Computed values

| formula | system | method | remark | result |
|---|---|---|---|---|
| 2-atom Au cluster on bare Ti-terminated TiN(111) | lowest heaped or upright form | DFT (PBEsol) | the program warned about an electronic state; the slab's magnetism may be an artefact | d_min(Au-Au) in the cluster 2.52 Å; distance to the nearest surface Ti atom 2.63 Å; net atomic charge summed over the cluster, Bader method -1.13 e; total Hirshfeld spin moment of the cluster 0.1 Bohr magnetons; adhesion energy relative to the free cluster frozen in its supported geometry (positive = bound) 3.88 eV |
| 2-atom Au cluster on the bare TaC(100) surface | lowest flat-lying form | r2SCAN+rVV10 | - | d_min(Au-Au) in the cluster 2.79 Å; distance to the nearest surface C atom 2.59 Å; net atomic charge summed over the cluster, Bader method -0.93 e; total Hirshfeld spin moment of the cluster 0.0 Bohr magnetons; adhesion energy relative to the free cluster frozen in its supported geometry (positive = bound) 3.98 eV |
| 5-atom Au cluster on the bare GaN(101̄0) surface | lowest flat-lying form | r2SCAN+rVV10 | the flat form isn't level | d_min(Au-Au) in the cluster 2.56 Å; distance to the nearest surface N atom 2.13 Å; net atomic charge summed over the cluster, Bader method -0.40 e; total Hirshfeld spin moment of the cluster 0.5 Bohr magnetons; adhesion energy relative to the free cluster frozen in its supported geometry (positive = bound) 6.95 eV |
| Au_4 cluster on 1L-MoS₂ | lowest heaped or upright form | r2SCAN+rVV10 | - | d_min(Au-Au) in the cluster 2.52 Å; distance to the nearest surface S atom 2.25 Å; net atomic charge summed over the cluster, Bader method -0.08 e; total Hirshfeld spin moment of the cluster 0.0 Bohr magnetons; adhesion energy relative to the free cluster frozen in its supported geometry (positive = bound) 2.72 eV |
| Au2/Ir(111) | lowest heaped or upright form | r2SCAN+rVV10 | - | d_min(Au-Au) in the cluster 2.49 Å; distance to the nearest surface Ir atom 2.68 Å; net atomic charge summed over the cluster, Bader method -0.19 e; total Hirshfeld spin moment of the cluster 0.0 Bohr magnetons; adhesion energy relative to the free cluster frozen in its supported geometry (positive = bound) 3.02 eV |
| 3-atom Au cluster on the bare ZrN(100) surface | lowest flat-lying form | r2SCAN+rVV10 | - | d_min(Au-Au) in the cluster 2.85 Å; distance to the nearest surface Zr atom 2.73 Å; net atomic charge summed over the cluster, Bader method -1.90 e; total Hirshfeld spin moment of the cluster 0.0 Bohr magnetons; adhesion energy relative to the free cluster frozen in its supported geometry (positive = bound) 7.50 eV |
| Au_3 on H-terminated Si(100)-(2×1), one H per dimer atom | lowest form found, including any reaction with the surface | r2SCAN+rVV10 | it reacts with the surface, and a lower structure may well be missing | d_min(Au-Au) in the cluster 2.69 Å; distance to the nearest surface H atom 1.60 Å; net atomic charge summed over the cluster, Bader method -1.29 e; total Hirshfeld spin moment of the cluster 0.5 Bohr magnetons; adhesion energy relative to the free cluster frozen in its supported geometry (positive = bound) 4.90 eV |
| a 6-atom Au cluster on bare MgO(100) | lowest heaped or upright form | r2SCAN+rVV10 | - | d_min(Au-Au) in the cluster 2.58 Å; distance to the nearest surface O atom 2.30 Å; net atomic charge summed over the cluster, Bader method -0.58 e; total Hirshfeld spin moment of the cluster 0.0 Bohr magnetons; adhesion energy relative to the free cluster frozen in its supported geometry (positive = bound) 2.76 eV |